First-principles data

Calculations on Au2CuAgS8 [P2] with LC-ωPBE yield a median optical transition energy of 9.107 eV.
Calculations on CaPb3Mo2O10 [Pmm2] with rev-vdW-DF2 yield a median optical transition energy of 5.907 eV.
Calculations on Pb8Se3Te4S [Pm] with HSE06 yield a median optical transition energy of 2.799 eV.
Calculations on SnPb5S3Se3 [Cm] with PBEsol yield a median optical transition energy of 2.177 eV.
With r²SCAN, we obtain for NiCdF6 [R-3] (remark: doubtful: two programs disagree under PBEsol) a median optical transition energy of 4.625 eV.
With HSE06, we obtain for Mg2AgInS4 [Fmm2] a median optical transition energy of 7.606 eV.
Calculations on CaGe2O5 [P-1] with HSE06 yield a median optical transition energy of 11.67 eV.
Calculations on BaRa2Al3Si3H3 [R3] with HSE06 yield a median optical transition energy of 3.565 eV and a ΔE_mix vs. P3m1 RaAlSiH and P3m1 BaAlSiH of 1.832 meV atom⁻¹.
With HSE06, we obtain for HfZrSi2O8 [I-4m2] a median optical transition energy of 12.11 eV.
Calculations on CuNO3 [R-3c] with MS1 yield a median optical transition energy of 1.309 eV.
With r²SCAN, we obtain for Sn5PbO8 [P2/m] a median optical transition energy of 5.076 eV and a ΔE_mix vs. Pbam Pb3O4 and Pbam Sn3O4 of 123.5 meV atom⁻¹.
With HSE06, we obtain for BaIn2O4 [P2_1/m] a median optical transition energy of 10.20 eV.
With HSE06, we obtain for Ra2NaAg3Si2S8 [P2] a median optical transition energy of 7.228 eV.
With PBEsol, we obtain for ZrO2 [Pnma] a median optical transition energy of 8.216 eV.
Calculations on LaCuS2 [R-3m] with r²SCAN yield a median optical transition energy of 5.818 eV.
With B3LYP, we obtain for Si4AsN3O2 [P1] a median optical transition energy of 9.560 eV.